Simulation summary

HSE06 on r²SCAN geometries gives Ta_Ti-doped cubic SrTiO₃ (Pm-3m) at 12.5% Ti-site occupancy (2.1×10^21 cm^-3) (periodic array of neutral dopants, at the undoped r2SCAN lattice, no spin-orbit coupling) (remark: this method missed its lab check; forms that distort the whole host were lower) an EF − EV of 3.767 eV, an optical effective mass of electrons m*_opt of 0.681 mₑ and an unscreened plasma frequency of 2.06 eV.
TASK on r²SCAN geometries predicts that crystalline InGaZnO₄ (R3m) containing 4.9×10²⁰ cm⁻³ of substitutional Nb on 4% of the Ga positions (crystal with Ga and Zn in separate layers, periodic array of neutral dopants, at the undoped r2SCAN lattice, site symmetry m, no spin-orbit coupling) (remark: the same calculation in HSE06 missed its lab check; the Fermi level is uncertain) has an EF − EV of 3.700 eV and an increase in the optical gap ΔEg,opt of 1.038 eV.
LAK on r²SCAN geometries predicts that ZnO (P63mc) with Bi on 1.39% of the Zn sites (5.9×10²⁰ cm⁻³) (periodic array of neutral dopants, at the undoped r2SCAN lattice, no spin-orbit coupling) (remark: the same calculation in HSE06 missed its lab check) has an EF − EV of 2.363 eV, an increase in the optical gap ΔEg,opt of 0.989 eV, an optical effective mass of electrons m*_opt of 0.423 mₑ and an unscreened plasma frequency of 1.38 eV.
HSE06 on r²SCAN geometries predicts that wurtzite CdSe (P63mc) with Al on 6.25% of the Cd sites (1.1×10²¹ cm⁻³) (periodic array of neutral dopants, at the undoped r2SCAN+rVV10 lattice, no spin-orbit coupling) (remark: this method missed its lab check; the Fermi level is uncertain) has an EF − EV of 2.975 eV and an increase in the optical gap ΔEg,opt of 1.482 eV.